Calculations on a free-standing (100) film of 6 cation layers cut from polar orthorhombic (Pca21) Hf0.5Zr0.5O2 (polar axis c, Hf and Zr in alternate planes, 1×2 cell, bare, doped with 1 Ce for Hf per 51 Å² cell, dopants in the second cation layer at the face with the lower vacuum level before doping) with PBEsol on r2SCAN+rVV10 geometries (remark: not checked against measurements) yield a solution energy (taking up fluorite CeO2 and giving off monoclinic HfO2) of 0.493 eV per Ce and a change on doping in the vacuum-level step (face with the higher vacuum level before doping minus face with the lower vacuum level before doping) of 0.05 eV.
Calculations on a free-standing (001) slab of polar orthorhombic (Pca21) ZrO$_2$ with 6 cation layers (c-axis polarization, (1×2) surface cell, passivated with 2 OH⁻ at the positive polar face and 2 H⁺ at the negative polar face, 1 Ce on Zr sites in a 53 Å² cell, dopants mid-film) with r2SCAN+rVV10 (remark: not checked against measurements) yield a solution energy (taking up fluorite CeO2 and giving off monoclinic ZrO2) of 0.410 eV per Ce.